| compound | system | theory | remark | ⁶⁷Zn NMR quadrupolar coupling parameter C_Q [MHz] | quadrupolar asymmetry parameter η_Q |
|---|---|---|---|---|---|
| melt-quenched amorphous InGaZnO4 (quench rate 270 K/ps) | Zn atom (with a share of the trapped electrons; neighbours O at 1.89 and 1.94 Å; nearest metal Ga at 2.54 Å; 1.62 Å from the defect) at an O vacancy (charge 0; the missing O was bonded to 2 Ga and 1 Zn; nearest metals Zn at 1.6 Å, Ga at 1.8 Å, Ga at 1.8 Å, Zn at 3.2 Å and In at 3.4 Å) | HSE06 on r2SCAN geometries | such values missed their lab check; a learned potential made the glass | 42.5 | 0.30 |